Simulation summary

clean TiN(100), reaction Hf(NMe2)4 → Hf(NMe2)3* + NMe2* (dissociative adsorption), 1.16 nm² cell / r²SCAN+rVV10 (remark: crowded by its periodic images; its electronic state is in doubt) / Bader charge on the reacting Ti atom in the transition state 1.87 e / Bader charge on the reacting Hf atom in the transition state 2.22 e
bare anatase TiO₂(101) surface, etch step *TiCl + HCl(g) → *TiCl-Cl + H (on 1 O) (HCl splitting its H-Cl bond; once the site has reacted with 1 HCl), 1.16 nm² cell / r²SCAN+rVV10 (remark: the saddle covers only a later part of the step) / Bader charge on the reacting Ti atom in the transition state 2.31 e / Bader charge on the reacting O atom in the transition state -1.12 e / Bader charge on the reacting Cl atom in the transition state -0.51 e / Bader charge on the reacting H atom in the transition state 0.48 e